DFT results

rSCAN predicts that ordered W₀.₅Mo₀.₅N (P3m1) (ε_biax = +2% in the (0001) plane) has a calculated band gap of 0.00 eV.